DFT results

When the (110) surface of PdNiSi2 [Pmm2] (4.6-Å-thick slab) is calculated with DFT (LDA) (remark: doubtful: it includes the strain energy of another functional's geometry), the surface energy is 1.34 J/m2.
When Zn_Co in Li2MnCoP2 [P-4m2] (substitution level 1/8) is calculated with DFT (r2SCAN), the substitution energy is 1.05 eV.
When a 2D sheet of LaScTe3 [P3m1] (thickness of 2 layers) is calculated with hybrid DFT (HSE06) (remark: doubtful: the gap is so narrow that the bands may be crossed or inverted), the calculated band gap is 0.04 eV.
When the (010) surface of ordered Sn0.5Si0.5O2 [P21212] (7.4-Å-thick slab) is calculated with PBE0@PBE, the ionization energy is 8.74 eV.